Simulation summary

compound; system; theory; remark; result
parallel GaSe bilayer along the AbbA BccB → AbbA CaaC sliding path; at 4 GPa vertical pressure, sites listed from the bottom up, capitals for anions; optB86b-vdW; not checked against measurements; "in-plane lattice constant held at the single-layer value 3.773 Å; change in the electrostatic potential jump, upper minus lower vacuum 101.8 mV; switchable P_2D (half the absolute change in vertical dipole per area) 0.451 pC/m; 2D elastic coefficient C11 for an individual layer 73.6 N/m; 2D elastic coefficient C12 for an individual layer 16.7 N/m"
polar Pca2₁ phase of Hf₀.₅Zr₀.₅O₂ with 3.12 cat.% Al and H on 1.56% of anion sites; 0 GPa, Zr₁₆Hf₁₅AlO₆₃H quasirandom supercell, single configuration; r²SCAN+rVV10; -; "mass density 8.068 g cm⁻³; effective frequency of the polar lattice vibrations 313 1/cm"
ruthenium (0001) (clean starting surface, added chlorine coverage 7.9 nm⁻²); recoil ejection of RuCl from the surface, kick along the outward normal to the group fragment of 1 Ru and 1 Cl as a whole with ligands that it shared with its neighbours, which has 9 Ru-Ru, 2 Ru-Cl and 2 Cl-Ru bonds to the surface and whose Ru lies 2.09 Å below the highest atom, 0.76 nm² cell at 0 K, one trajectory after a recoil of 10.08 eV; r²SCAN molecular dynamics; -; "force pulling the fragment of 1 Ru and 1 Cl back (at 129.54 fs) 1.26 eV/Å; force pulling the fragment of 1 Ru and 1 Cl back (at 154.46 fs) 1.07 eV/Å; force pulling the fragment of 1 Ru and 1 Cl back (at 183.98 fs) 1.07 eV/Å; force pulling the fragment of 1 Ru and 1 Cl back (at 218.86 fs) 0.99 eV/Å; force pulling the fragment of 1 Ru and 1 Cl back (at 263.52 fs) 0.38 eV/Å"
zircon (ZrSiO₄); defect pair of a P substitutional on Si and a Si monovacancy, charge 0, spin 1/2, about Cs symmetry, nucleus: Zr with 8 O at 2.11 to 2.26 Å, 2.15 Å from the atom with the most spin; HSE06; "the isotropic part is numerically unsure by about 3 MHz; the isotropic part lacks core polarization"; "smallest-magnitude principal value of the ⁹¹Zr hyperfine tensor 4.16 MHz; ⁹¹Zr hyperfine interaction tensor eigenvalue of second-largest magnitude 5.33 MHz; largest-magnitude principal value of the ⁹¹Zr hyperfine tensor 5.47 MHz"